compound, system, theory, remark, "E(0/-2) − EV, with EV of amorphous Si₃N₄ [eV]"
interstitial O near the interface of SiO2 on Si3N4, "3.0 Å into the amorphous SiO2 from interface 1, bonded to 2 Si at charge 0, bonded to 2 Si at charge -2", HISS, one site in one model; the defect moves or rebonds away from this site; not converged with the cell's size; the same calculation in HSE06 missed its lab check, 2.18